## titanium mononitride, (110) surface, 10.5 Å film
DFT (PBE) results
work function: 3.1 eV
measured: TiN (Fm-3m): work function 3.74 eV

## MnZn (Pm-3m, cubic), (110) surface, 8.3 Å film
DFT (PBEsol) results
work function: 4.8 eV

## NbSe2SnTe2 (P2/m, monoclinic), free-standing 2D crystal, 2 layers
rev-vdW-DF2 results
work function: 5.4 eV

## TaN (P-6m2), (11-20) surface, 8.7 Å film
DFT-LDA results
work function: 4.7 eV
measured: TaN (phase not stated): work function 4.3 eV (film, approximate, gate metal)

## Br4CoNi (C2/m, monoclinic), free-standing 2D crystal, 2 layers
DFT (PBE) results
work function: 5.6 eV

## C2MoTa (Imm2, orthorhombic), (100) surface, 4.4 Å film
DFT (PBEsol) results
work function: 4.1 eV

## Mo (Im-3m), (111) surface, 12.8 Å film
DFT-LDA results
remark: doubtful: the pseudopotential, basis or grid may have caused an error
work function: 3.7 eV
measured: work function 4.37 eV (single crystal, (111) face, recommended from several methods)

## orthorhombic palladium monogermanide, (010) surface, 3.6 Å film
DFT (PBE) results
work function: 4.5 eV

## AsCs2PZr (Immm, orthorhombic), (100) surface, 7.8 Å film
DFT (PBE) results
work function: 2.9 eV

## C2TiZr (Pmmn, orthorhombic), (010) surface, 6.8 Å film
DFT (PBE) results
work function: 4.0 eV

## Al2Cu, (100) thin film, about 9 Å thick, with In for the outermost Al
DFT (PBE) results
remark: doubtful
work function: 4.1 eV

## NiHg2CdPb2 (R-3m), (11-20) surface, 4.6 Å film
DFT (PBE) results
work function: 3.7 eV